(21-30) 180° domain wall in wurtzite ZnS, an IDB* with a kink every 2½ cells, whose step moves those kinks, at +2% biaxial strain across the polar axis by r2SCAN (remark: not checked against measurements) → domain wall formation energy (DWE) 148.9 mJ/m², Peierls barrier of the domain wall per unit area 76.6 mJ/m², polarization change across the domain wall 121.1 μC/cm2
the 180° domain wall on (010) in polar orthorhombic (Pca21) HfO2, with the tetragonal pattern reversed and the polar layers in register, which is locally Pbca, strained across the polar axis by -1.5% along a and 0% along b by r2SCAN+rVV10 (remark: not checked against measurements) → domain wall formation energy (DWE) -50.6 mJ/m², barrier per unit wall area for the whole wall to advance one step, oxygen through the cation plane 242.2 mJ/m², change in polarization across the wall, with oxygen crossing the cation plane 135.3 μC/cm2, dilatation normal to the domain wall -3 pm
(100) 180° domain wall in orthorhombic Pca21 ZrO2, with the tetragonal pattern kept and the polar layers shifted by half a cell, at -2% biaxial strain across the polar axis by PBEsol (remark: not checked against measurements; the cell's two walls may interact) → domain wall formation energy (DWE) 367.6 mJ/m²
(10-10) 180° domain wall in wurtzite ZnO, the zigzag inversion boundary IDB*, at +2% biaxial strain across the polar axis by LDA on r2SCAN+rVV10 geometries (remark: not checked against measurements) → domain wall formation energy (DWE) 163.1 mJ/m², Peierls barrier of the domain wall per unit area 189.4 mJ/m²
the 180° domain wall on (010) in polar orthorhombic (Pca21) Hf0.5Zr0.5O2, with the tetragonal pattern reversed and the polar layers in register, which is locally Pbca, cations ordered in planes that alternate along a by PBEsol (remark: not checked against measurements) → domain wall formation energy (DWE) -24 mJ/m², barrier for rigid one-step wall motion, O staying in its cation tetrahedron 514.6 mJ/m², polarization change across the domain wall, O staying in its cation tetrahedron 109.0 μC/cm2
(010) 180° domain wall in orthorhombic Pca21 Zr0.929Ti0.071O2, with the tetragonal pattern reversed and the polar layers in register, which is locally Pbca, one random arrangement of 168 sites by LDA on r2SCAN+rVV10 geometries (remark: not checked against measurements) → domain wall formation energy (DWE) -22 mJ/m², mean barrier for the wall to move one step, held flat (with oxygen crossing the cation plane) 199 mJ/m²
(21-30) 180° domain wall in wurtzite CdS, an IDB* with a kink every 2½ cells, whose step moves those kinks, at +3% biaxial strain across the polar axis by r2SCAN+rVV10 (remark: not checked against measurements) → domain wall formation energy (DWE) 101.5 mJ/m², Peierls barrier of the domain wall per unit area 43.4 mJ/m², depinning field for rigid motion of the whole domain wall at 0 K 13 MV/cm, polarization change across the domain wall 93.7 μC/cm2
(11-20)-oriented 180° wall in LiTaO3 (R3c), the Y wall, at -2% biaxial strain across the polar axis by HSE06 on r2SCAN+rVV10 geometries (remark: not checked against measurements) → domain wall formation energy (DWE) 82.3 mJ/m², Peierls barrier of the domain wall per unit area 27.2 mJ/m²
(11-20) 180° domain wall in wurtzite Al0.417In0.583N, the armchair inversion boundary, one random arrangement of 240 sites by LDA on r2SCAN+rVV10 geometries (remark: not checked against measurements) → domain wall formation energy (DWE) 289 mJ/m², average activation energy per unit wall area for moving a flat domain wall by one step 279 mJ/m²
(11-20) 180° domain wall in wurtzite Zn0.750Ca0.250O, the armchair inversion boundary, one random arrangement of 240 sites by r2SCAN+rVV10 (remark: not checked against measurements) → domain wall formation energy (DWE) 162 mJ/m², average activation energy per unit wall area for moving a flat domain wall by one step 84 mJ/m²
the 180° domain wall on (110) in tetragonal KNbO3, at -2% biaxial strain across the polar axis by r2SCAN (remark: not checked against measurements) → domain wall formation energy (DWE) 35.4 mJ/m², polarization change across the domain wall 115.3 μC/cm2
(10-10) 180° domain wall in wurtzite Ga0.833In0.167N, the zigzag inversion boundary IDB*, one random arrangement of 216 sites by r2SCAN on r2SCAN+rVV10 geometries (remark: not checked against measurements) → domain wall formation energy (DWE) 293 mJ/m², average activation energy per unit wall area for moving a flat domain wall by one step 549 mJ/m²